compound & symmetry & method & remark & result \\
\hline
LaLuO3 & P3m1 & PBEsol & - & electron effective mass 1.07 electron masses \\
Ge2SiN4 & No. 6 & LDA & - & shortest distance from Si to its first shell of neighbours 1.729 Å; longest distance from Si to its first shell of neighbours 1.775 Å \\
CrWN2 & No. 166 & PET-OMat-S (machine-learned potential) & not the ground state & volume 9.5 Å³ per atom \\
YSc2InN4 & No. 10 & PBEsol & - & elastic Debye temperature 658.4 K \\